Simulation summary

compound & space group & case & method & remark & result \\
\hline
zinc-blende GeSi & F-43m & Pt on Si's site & HSE06 & - & maximum stable charge state 1 e; q$_{min}$ (lowest stable charge state) -1 e \\
gas-phase reaction e + MoFCl$_{2}$ → MoCl$_{2}$ + F⁺ + 2e & - & - & ωB97M-V//ωB97X-D3(BJ) & not checked against measurements & 0 K thermochemical threshold energy 22.64 eV \\
amorphous SiO$_{2}$ after drying, with exposed, strained Si and a free OH coverage of 1.4 per nm² & - & reaction SiCl4 → SiCl3* + Cl*, 1.45 nm² supercell & r2SCAN+rVV10 & one patch of a glass that a learned potential made; the slab has a lower form & net Bader charge of the reacting O atom at the TS -1.64 e; net Bader charge of the reacting Cl atom at the TS -0.75 e \\
underdense amorphous InGaZnO$_{4}$ of density 5.53 g/cm³ & - & Ga atom (bonded to 4 O; 3.57 Å from the defect) at an O vacancy (charge +2; the missing O was bonded to 2 In and 1 Zn; nearest metals Zn at 2.8 Å, In at 2.9 Å, Zn at 3.2 Å, In at 3.3 Å and Ga at 3.6 Å) & LAK on r2SCAN geometries & such values missed their lab check; a learned potential made the glass & ⁷¹Ga quadrupole coupling constant (C_Q) -9.0 MHz \\
loss of one H atom from adsorbed CHCHCHCHCH to the Ru(10-11) surface, leaving CHCHCHCHC* and H* & - & - & optB88-vdW//rev-vdW-DF2 & not checked against measurements & ΔE$_{rxn}$ (species adsorbed separately) -0.64 eV \\
OH-terminated amorphous HfO$_{2}$ (6.7 OH nm⁻²) & - & reaction HfCl4 → HfCl3* + Cl* at a full inhibitor layer of 3-hexyne (bound by hexyne + H* → C6H11*; 2.5 per nm²), 1.19 nm² supercell & optB88-vdW//r2SCAN+rVV10 & not checked against measurements; includes a rearrangement of the surface; one patch of a glass that a learned potential made & reaction energy to the adsorbed products, relative to the separated reactants -1.17 eV \\
Br-terminated Si(001)-(2×1) except at the reaction site & - & reaction SiH4(g) → SiH3* + H* (dissociative adsorption) at the two atoms of one dimer (bare Si and bare Si), 2.36 nm² surface cell & transition-state theory on rev-vdW-DF2//r2SCAN+rVV10 & r2SCAN+rVV10 missed its lab check on barriers & log10 k$_{ads}$→TS (k in s⁻¹) at 800 °C 11.1; log10 k$_{ads}$→TS (k in s⁻¹) at 1000 °C 11.3 \\
gas-phase dissociation HfCl3(NMe2) → HfCl3 + NMe2 & - & - & B2GP-PLYP-D3(BJ)//ωB97X-D3(BJ) & not checked against measurements & dissociation energy at 0 K 4.33 eV \\
gas-phase reaction BHF2 → BHF + F & - & - & a collision-limit estimate on ωB97M(2)//PBE0-D3(BJ) & not checked against measurements & log₁₀ of the upper-bound high-pressure-limit rate coefficient in s⁻¹ at 200 °C -61.8; log₁₀ of the upper-bound high-pressure-limit rate coefficient in s⁻¹ at 300 °C -47.9; log₁₀ of the upper-bound high-pressure-limit rate coefficient in s⁻¹ at 400 °C -38.2 \\
the reaction CH3CO* + O* → CH2CO* + OH* on Co(0001) & - & - & rev-vdW-DF2 & this method missed its lab check & barrier height from the separately adsorbed reactants 1.19 eV \\
cyclo[CCH$_{2}$CH(O)CHCHCH]_ad + O_ad → cyclo[CCHCH(O)CHCHCH]_ad + OH_ad on the (110) surface of Mo & - & - & RPBE//rev-vdW-DF2 & not checked against measurements & ΔE$_{rxn}$ (species adsorbed separately) 0.84 eV \\
wurtzite-structure AlN with 83.3% of its cation sites occupied by Ga & - & zero stress, one Ga$_{40}$Al$_{8}$N$_{48}$ SQS supercell, coherent switching path through the planar layered-hexagonal structure & r2SCAN & not checked against measurements & ΔE$_{sw}$ (switching barrier) 469.8 meV per formula unit; energy of the switched state relative to the initial state, with the dopant sites unchanged 0.0 meV per formula unit \\